Calculations on a single W adatom on one layer of pseudomorphic Re on Ru(0001) with r²SCAN+rVV10 (remark: the added element's arrangement is assumed) yield an adatom–Re bond length (shortest) at the most stable site of 2.43 Å, an elevation above the unadsorbed surface's outermost atom at the energetically lowest site of 1.87 Å, a Bader charge at the most stable site of 0.25 e, a Hirshfeld spin moment (absolute value) of the adsorbed atom at its global-minimum adsorption site of 0.00 Bohr magnetons and an E(hcp) − E(fcc) of -0.455 eV.